DFT results

Task: estimate the PBEsol result for ZrO2 in the polar orthorhombic Pca2_1 phase ((001) film at +1% in-plane biaxial strain, single-domain switching, polar and nonpolar (spacer) layers trading places) (remark: the same calculation in r2SCAN+rVV10 missed its lab check; real films switch at far lower fields).
Answer: intrinsic coercive field from the path's steepest slope (forward) 10.4 MV/cm and intrinsic coercive field from the path's steepest slope (backward) 10.4 MV/cm

Task: estimate the r2SCAN+rVV10 result for HfO2 in the polar orthorhombic Pca2_1 phase (coherent (nucleation-free) switching via the tetragonal phase, (001) film, -3% biaxial strain) (remark: this method missed its lab check; real films switch at far lower fields).
Answer: intrinsic coercive field from the path's steepest slope (forward) 22.3 MV/cm and intrinsic coercive field from the path's steepest slope (backward) 21.8 MV/cm

Q: What does LDA give for magnesium-doped wurtzite ZnO (58.3% of cation sites) (zero stress, one Mg28Zn20O48 SQS supercell, coherent switching path through the planar layered-hexagonal structure) (remark: the same calculation in r2SCAN+rVV10 missed its lab check; real films switch at far lower fields)?
A: The intrinsic coercive field from the path's steepest slope (forward) is 8.4 MV/cm and the intrinsic coercive field from the path's steepest slope (backward) is 8.2 MV/cm.

Q: What does r2SCAN give for the polar Pca2₁ phase of Hf0.5Zr0.5O2 with 6.25 cat.% Fe and compensating vacancies on 1.56% of O sites (stress-free, one Hf15Zr15Fe2O63 SQS, homogeneous ferroelectric reversal, oxygen shifting across the cation planes via the Pbcm phase) (remark: the same calculation in r2SCAN+rVV10 missed its lab check; real films switch at far lower fields)?
A: The intrinsic coercive field from the path's steepest slope (forward) is 15.0 MV/cm and the intrinsic coercive field from the path's steepest slope (backward) is 14.9 MV/cm.

Task: estimate the LDA result for Te-alloyed polar Pca2₁ ZrO2 with Te on 3.12% of cation sites (stress-free, one Zr31TeO64 SQS, homogeneous ferroelectric reversal, oxygen shifting across the cation planes via the Pbcm phase) (remark: the same calculation in r2SCAN+rVV10 missed its lab check; real films switch at far lower fields).
Answer: intrinsic coercive field from the path's steepest slope (forward) 15.0 MV/cm and intrinsic coercive field from the path's steepest slope (backward) 14.8 MV/cm

Task: estimate the PBEsol result for the polar Pca2₁ phase of Hf0.5Zr0.5O2 with 6.25 cat.% La and compensating vacancies on 1.56% of O sites (biaxially strained (-1%) (001) film, single Hf15Zr15La2O63 SQS, coherent polarization reversal, O-crossing path through Pbcm (cation planes traversed)) (remark: the same calculation in r2SCAN+rVV10 missed its lab check; real films switch at far lower fields).
Answer: intrinsic coercive field from the path's steepest slope (forward) 16.9 MV/cm and intrinsic coercive field from the path's steepest slope (backward) 16.5 MV/cm

Q: What does LDA give for polar Pca2₁ ZrO2 with cation-site fractions of 12.5% Y and 6.25% Mo (stress-free, one SQS (Zr26Y4Mo2O64), homogeneous switching, polar layers become spacers and spacers become polar) (remark: the same calculation in r2SCAN+rVV10 missed its lab check; real films switch at far lower fields)?
A: The intrinsic coercive field from the path's steepest slope (forward) is 8.6 MV/cm and the intrinsic coercive field from the path's steepest slope (backward) is 10.0 MV/cm.

Task: estimate the PBEsol result for indium-doped wurtzite Al0.83Sc0.17N (2.08% of cation sites) (zero stress, one Al39Sc8InN48 SQS supercell, coherent switching path through the planar layered-hexagonal structure) (remark: the same calculation in r2SCAN+rVV10 missed its lab check; real films switch at far lower fields).
Answer: intrinsic coercive field from the path's steepest slope (forward) 18.2 MV/cm and intrinsic coercive field from the path's steepest slope (backward) 18.3 MV/cm